According to r2SCAN, the random-alloy phase of HfₓMg₁₋ₓB₂ (x = 0.5) [P6/mmm, no. 191] has an alloy mixing energy E_mix of 45.4 meV atom⁻¹, an Ω (regular solution model) of 0.545 eV per shared site, a D_calc of 6.97 g/cm³ and a unit-cell volume increase over the Vegard value of 0.6 %.

According to r2SCAN+U, the (101̄4) facet of CoAgF₃ [R3̄c, no. 167] (terminated by F over AgCoF) has a surface energy σ of 0.61 J m⁻².

According to r2SCAN with HSE06 band edges, F(O) in barium cadmium tantalate [P3̄m1, no. 164] (site 6i at 0.18 0.82 0.69, in the growth that favours it most) (remark: further charges may be stable) has a formation energy (EF = Eg/2) of -0.02 eV.

At the r2SCAN level, the (011̄1) facet of Ta₂SrBa₃O₉ [P3̄m1, no. 164] (terminated by Ba over O, from the bulk band edges) shows an EA of 0.13 eV.

At the HSE06 level, the (01-15) surface of LuCuO2 [R-3m] (ending in half a plane of Cu over LuO2, from the bulk band edges) shows an EA of 1.29 eV.

At the r2SCAN level, Cuᵢ migration in bixbyite yttrium oxide (q = +1) (remark: The test that the top is a first-order saddle didn't settle; this method missed its lab check) shows an activation energy for 3D migration of 0.83 eV.

According to r2SCAN, the (100) surface of Sr11In7 [Fm-3m] (ending in 4 Sr over 4 Sr and 4 In and, on the other side, ending in Sr6In4 over 4 Sr) has an averaged surface energy E_surf of 0.51 J m⁻² and an average isotropic surface stress (positive = tensile) of 0.4 N/m.

According to HSE06 on a learned potential's paths, O diffusion via vacancies in litharge (lead(II) oxide) (ion charge: -2, path: the easiest) has a diffusion barrier of 0.41 eV.

At the r2SCAN with HSE06 band edges level, BaSrAg2Te2F2 [P4mm] shows a p-type Fermi-level pinning energy relative to the valence band maximum of -0.68 eV and an n-type doping limit below the CBM of 1.19 eV.

According to HSE06, a F(O)-v(Hf) pair in polar orthorhombic hafnium oxide [Pca2₁, no. 29] (remark: F_O–v_Hf(-5) may not be converged; F_O–v_Hf can rearrange into a lower defect; v_Hf(-4) may not be converged; v_Hf can rearrange into a lower defect) has an E_bind for F(O)[1-] + v(Hf)[4-] ⇌ (F(O)-v(Hf))[5-] (isolated defects minus complex) of 0.61 eV.

At the r2SCAN with HSE06 band edges level, Crᵢ in 2H-aluminum nitride shows an emission linewidth at room temperature for hole capture by the +1 charge state of 0.62 eV.

At the r2SCAN with HSE06 band edges level, Mg(Al) in aluminum sulfide [I4₁/amd, no. 141] (site 8e at 0 0.25 0.2) (remark: further charges may be stable) shows a luminescence band width at room temperature for capture of an electron by the defect with charge 0 of 0.50 eV.

At the HSE06 level, interstitial Al in cubic Sc2O3 [Ia-3] shows an ε(3+/1+) − Ev of 4.59 eV, an Ec − ε(3+/1+) of 1.13 eV, an ε(1+/0) − Ev of 4.70 eV, an Ec − ε(1+/0) of 1.02 eV, an ε(0/1-) − Ev of 5.25 eV and an Ec − ε(0/1-) of 0.47 eV.

According to r2SCAN+rVV10 with HSE06 band edges, interstitial O in ilmenite-type TiSnO3 [R-3] (remark: further charges may be stable) has an ε(0/2-) − Ev of 0.87 eV and an Ec − ε(0/2-) of 1.02 eV.

According to r2SCAN+rVV10 with HSE06 band edges, Sc vacancy in ScPSe3S [P-1] has an ε(2+/1+) − Ev of 0.14 eV, an Ec − ε(2+/1+) of 1.86 eV, an ε(1+/0) − Ev of 0.76 eV, an Ec − ε(1+/0) of 1.24 eV, an ε(0/1-) − Ev of 0.82 eV and an Ec − ε(0/1-) of 1.18 eV.

According to HSE06, a Ga(Hf)-W(Hf) pair in HZO [Pc, no. 7] (an ordered alloy) (remark: some electrons of Ga_Hf–W_Hf(-7) may be the host's own; Ga_Hf–W_Hf(-7) may not be converged; the host may rearrange around Ga_Hf–W_Hf(-7); a level of Ga_Hf–W_Hf may be missing; shallow levels aren't counted) has a lowest stable charge state q_min of -7 e.